Calculated properties

V2Ru2CoPt3 [Fmmm, orthorhombic]
functional: r²SCAN
remark: doubtful: the cell and its end members may not have kept one structure
energy of mixing from VRuPt2 and VRuCo2 in the P4/mmm structure: 14.00 meV/atom

VRuCoPt [Pmmm, orthorhombic]
functional: SevenNet-l3i5 (machine-learned potential)
remark: doubtful: the cell and its end members may not have kept one structure
energy of mixing from VRuPt2 and VRuCo2 in the P4/mmm structure: -24.45 meV/atom